## Eu1 Ge1 Zn1 [P6₃/mmc]
r²SCAN results
D_calc: 7.06 g/cm³
formation energy ΔE_cp relative to the most competing phases: -66 meV atom⁻¹
cohesive energy: 3.18 eV atom⁻¹
DOS at the Fermi level: 0.52 per eV per atom

## Fe5 Li5 Ni2 O12 [C2]
r2SCAN+U results
D_calc: 4.80 g/cm³
formation energy ΔE_cp relative to the most competing phases: 23 meV atom⁻¹

## Fe5Ni3 [Cmmm]
r²SCAN results
D_calc: 8.26 g/cm³
formation energy ΔE_cp relative to the most competing phases: 37 meV atom⁻¹
cohesive energy: 4.71 eV atom⁻¹
DOS at the Fermi level: 0.65 per eV per atom

## KTcO4 [P21/c]
r2SCAN+rVV10 results
D_calc: 3.24 g/cm³
formation energy ΔE_cp relative to the most competing phases: 34 meV atom⁻¹
cohesive energy: 4.99 eV atom⁻¹

## CeN [Fm-3m]
LDA results
D_calc: 8.39 g/cm³
formation energy ΔE_cp relative to the most competing phases: -153 meV atom⁻¹
DOS at the Fermi level: 1.27 per eV per atom
measured: density 7.89 g/cm³

## Cd1 Cu2 S3 Si1 Te1 [Pmn2₁]
r²SCAN results
D_calc: 4.82 g/cm³
formation energy ΔE_cp relative to the most competing phases: 47 meV atom⁻¹
cohesive energy: 3.59 eV atom⁻¹

## S2 Sm1 Y1 [R3̄m]
r²SCAN results
D_calc: 5.76 g/cm³
DOS at the Fermi level: 0.431 per eV per atom

## Co1 Ir1 V1 [P6₃/mmc]
r²SCAN results
D_calc: 13.37 g/cm³
formation energy ΔE_cp relative to the most competing phases: 47 meV atom⁻¹
cohesive energy: 5.86 eV atom⁻¹
DOS at the Fermi level: 0.42 per eV per atom

## In1 Nb1 S2 [P6̄m2]
r²SCAN results
D_calc: 5.41 g/cm³
formation energy ΔE_cp relative to the most competing phases: -17 meV atom⁻¹
DOS at the Fermi level: 0.38 per eV per atom

## Fe3 In3 Sn4 [Im3̄m]
r²SCAN results
D_calc: 7.84 g/cm³
formation energy ΔE_cp relative to the most competing phases: 152 meV atom⁻¹
cohesive energy: 3.27 eV atom⁻¹
DOS at the Fermi level: 0.39 per eV per atom

## Ba3Al2O5F2 [I4/mmm]
r²SCAN results
D_calc: 5.76 g/cm³
formation energy ΔE_cp relative to the most competing phases: 101 meV atom⁻¹
cohesive energy: 5.81 eV atom⁻¹

## Pd1 Sn1 [Pm3̄m]
r²SCAN results
D_calc: 10.05 g/cm³
formation energy ΔE_cp relative to the most competing phases: 212 meV atom⁻¹
cohesive energy: 3.95 eV atom⁻¹
DOS at the Fermi level: 0.42 per eV per atom

## Bi1 Tl3 [P6₃/mmc]
r2SCAN+rVV10 results
D_calc: 11.12 g/cm³
formation energy ΔE_cp relative to the most competing phases: -8 meV atom⁻¹
cohesive energy: 2.42 eV atom⁻¹
DOS at the Fermi level: 0.31 per eV per atom

## Br2 O1 Rb4 [I4/mmm]
r2SCAN+rVV10 results
D_calc: 3.47 g/cm³
formation energy ΔE_cp relative to the most competing phases: 17 meV atom⁻¹
cohesive energy: 2.92 eV atom⁻¹

## Br8 K2 Sr3 [C2/m]
r2SCAN+rVV10 results
D_calc: 3.16 g/cm³
formation energy ΔE_cp relative to the most competing phases: 64 meV atom⁻¹
cohesive energy: 3.73 eV atom⁻¹

## Cu2 F12 Sr2 V1 [P1̄]
r2SCAN+U results
D_calc: 4.51 g/cm³
formation energy ΔE_cp relative to the most competing phases: 28 meV atom⁻¹

## Mn3 Nb6 O11 [P3̄m1]
r2SCAN+U results
D_calc: 6.08 g/cm³
formation energy ΔE_cp relative to the most competing phases: -39 meV atom⁻¹

## CrB-type ThPt
GGA-PBEsol results
D_calc: 14.85 g/cm³
formation energy ΔE_cp relative to the most competing phases: -105 meV atom⁻¹
DOS at the Fermi level: 0.66 per eV per atom

## Cs1 Li1 Te2 Zn1 [I4̄m2]
r2SCAN+rVV10 results
D_calc: 4.98 g/cm³
formation energy ΔE_cp relative to the most competing phases: -39 meV atom⁻¹
cohesive energy: 2.87 eV atom⁻¹

## F2 Hg3 Se2 [I2₁3]
r2SCAN+rVV10 results
D_calc: 9.28 g/cm³
formation energy ΔE_cp relative to the most competing phases: -45 meV atom⁻¹
cohesive energy: 2.25 eV atom⁻¹

## H1 O3 Rb1 Te1 [P1̄]
r²SCAN results
D_calc: 4.23 g/cm³
formation energy ΔE_cp relative to the most competing phases: 4 meV atom⁻¹
cohesive energy: 3.67 eV atom⁻¹

## HfSbTe [P4/nmm]
r²SCAN results
D_calc: 9.42 g/cm³
cohesive energy: 4.25 eV atom⁻¹
DOS at the Fermi level: 0.433 per eV per atom

## As2 Be1 Ca1 [Fmm2]
r²SCAN results
D_calc: 4.31 g/cm³
formation energy ΔE_cp relative to the most competing phases: 22 meV atom⁻¹
DOS at the Fermi level: 0.02 per eV per atom

## S2 Sc3 [R3̄m]
r²SCAN results
D_calc: 3.38 g/cm³
formation energy ΔE_cp relative to the most competing phases: 8 meV atom⁻¹
cohesive energy: 5.29 eV atom⁻¹
DOS at the Fermi level: 0.56 per eV per atom